First-principles data

The (110) surface of chalcopyrite ZnSnN2 (space group I-42d) (8.4 Å film) was studied in DFT (PBEsol), where its calculated band-gap energy equals 0.47 eV.
A (10-10) slab of Ca3NiAl3Si2 (space group P-62m) (t_film = 17.7 Å) was studied in HISS, where its calculated band-gap energy equals 0.00 eV.
Within TASK, a (0001) slab of FePt3 (space group P6_3/mmc) (t_film = 8.9 Å) is found to have a calculated band-gap energy of 0.00 eV.
The (010) surface of Rb2PdPtO4 (space group Amm2) (4.9 Å film) was studied in HSE06 hybrid DFT, where its calculated band-gap energy equals 0.00 eV.
Within HSE06 hybrid DFT, a (001) slab of TaSn (space group P2_13) (t_film = 5.4 Å) is found to have a calculated band-gap energy of 0.00 eV.
Within HSE06 hybrid DFT, Al3Ga3PAs2Sb3 (space group Cm) is found to have a calculated band-gap energy of 1.02 eV.
Within HSE06+D3(BJ), a 2D sheet of HfSSe (space group C2/m) (5-layer) is found to have a calculated band-gap energy of 1.38 eV.
The (11-20) surface of RuIrNi2Al4 (space group R-3m) (10.4 Å film) was studied in DFT-LDA, where its calculated band-gap energy equals 0.00 eV.
A (010) slab of titanium monotelluride (TiTe) (space group Pnma) (t_film = 11.0 Å) was studied in DFT (PBEsol), where its calculated band-gap energy equals 0.00 eV.
Within DFT (PBEsol), the (010) surface of Cu2AsSe2S (space group Cmc21) (3.7 Å film) is found to have a calculated band-gap energy of 0.00 eV.
Lu3ScC3 (space group Cc) was studied in r²SCAN+SOC, where its calculated band-gap energy equals 0.77 eV.
A (100) slab of ScBiO3 (space group Pnma) (t_film = 11.7 Å) was studied in HSE06 hybrid DFT, where its calculated band-gap energy equals 3.37 eV.
Within r²SCAN+rVV10, a (10-10) slab of IrCo2NiGa4 (space group R-3m) (t_film = 5.9 Å) is found to have a calculated band-gap energy of 0.00 eV.
Within DFT (PBEsol), a (11-20) slab of HfCu2 (space group P6/mmm) (t_film = 12.7 Å) is found to have a calculated band-gap energy of 0.00 eV.
Within r²SCAN50, MgPbSSe (space group P2/m) is found to have a calculated band-gap energy of 3.10 eV.
Li3PTe2Se2 (space group Pc) was studied in BLYP, where its calculated band-gap energy equals 0.91 eV.